{"compound": "wurtzite GaN", "system": "complex of substitutional As on the N site and an interstitial H atom (As_N–Hᵢ), charge +1, Cs symmetry, local vibrational mode: the 3rd highest of 4, a bend or wag of H across its bond to N", "method": "r2SCAN meta-GGA", "harmonic wavenumber ν̃ [cm-1]": 798, "ω_harm (72-site cell, 1 k-point) [cm-1]": 788}
{"compound": "alpha-GeTe", "space_group": "R3m", "system": "Li on Ge's site", "method": "HSE06 hybrid DFT", "remark": "this method missed its lab check", "highest thermodynamically stable charge state [e]": 0.00, "lowest charge state that is stable [e]": -1}